Simulation summary

[DFT (r2SCAN)] Hg4Li in Im-3m: mass per unit volume = 10.78 g cm⁻³, cohesive energy = 0.80 eV per atom, density of states at the Fermi level = 0.287 per eV per atom
[DFT (r2SCAN)] TiK2Si4O11 in I4: mass per unit volume = 2.77 g cm⁻³, ΔE vs. competing phases = 8 meV atom⁻¹, cohesive energy = 6.10 eV per atom
[DFT (r2SCAN)] Sn3Sr in Pm-3m: mass per unit volume = 6.47 g cm⁻³, ΔE vs. competing phases = 73 meV atom⁻¹, cohesive energy = 3.27 eV per atom, density of states at the Fermi level = 0.25 per eV per atom
[DFT (r2SCAN)] MoTa2H2 in C2/c: mass per unit volume = 13.51 g cm⁻³, ΔE vs. competing phases = 28 meV atom⁻¹, cohesive energy = 5.40 eV per atom, density of states at the Fermi level = 0.29 per eV per atom